With r²SCAN+rVV10, we obtain for an unsupported (101) nanosheet comprising 8 cationic layers of orthorhombic Pca21-ZrO2 (polar axis c, with 4 H2O taken up on each face and 1 × (H⁺ taken off on the positive face and H⁺ added on the negative face) per 37 Å² cell) (remark: not checked against measurements) an average bond length of 3-fold coordinated O at the positive polar surface of 2.12 angstrom, an average q_Bader of O bound to 3 cations (P+ face) of -1.30 e, a ⟨d(M–OH)⟩ for OH bound to 1 cation on the P+ face of 2.13 angstrom, an average net Bader charge of 1-fold cation-coordinated OH at the positive polar surface of -0.69 e, a mean bond length ⟨d⟩ between OH and its 2 cation neighbours on the face with positive bound charge of 2.17 angstrom and an average Bader charge qB of OH bridging 2 cations on the positively polarised face of -0.71 e.